Computed values

[TM] YGaN2 in P3m1, (11-20) surface, 5.3 Å film (remark: doubtful: the cell isn't fully relaxed): E_vac − E_CBM = 2.69 eV
[HSE06+D3(BJ)] ZrTiSeTe₃ in Pm, aluminum on the titanium site (AlTi), 1/4 substitution (remark: doubtful: it includes the strain energy of another functional's geometry): substitutional energy = 1.71 eV
[r2SCAN meta-GGA] BaPdAsO₅ in C2/c, carbon on the arsenic site (CAs), 1/4 substitution: a-axis length = 7.472 Å, lattice constant b = 9.611 Å, c-axis lattice parameter = 6.896 Å, ⟨dNN⟩ (dopant site, 4-fold coordination) = 1.386 Å, per-atom volume change ΔV/V0 = -1.959 %
[r²SCAN+D3(BJ)] BaAl2Ti2O8 in P-3, (10-11) surface, 8.2 Å film: E_vac − E_CBM = 2.05 eV
[HSE06 hybrid DFT] SnGeSTe in Pm, sheet, 1 layer (remark: doubtful: it includes the strain energy of another functional's geometry): E_f = -0.18 eV per atom
[r2SCAN meta-GGA] Ni₁₂In₂AlGa in I4/mmm: net magnetization = 0.21 μB per atom
[PET-OMat-S (machine-learned potential)] Ti₂RuNiGe₂(100) in Pmn2₁, 7.6 Å thick layer: specific surface energy = 1.93 J/m2
[HSE06 hybrid DFT] Sr₂MnWO₆ in P2₁/c, neutral oxygen-site vacancy (VO) (site 1 of 3), 40-atom simulation cell, with respect to the elemental phases (remark: not the ground state; doubtful: it includes the strain energy of another functional's geometry): energy of formation = 6.05 eV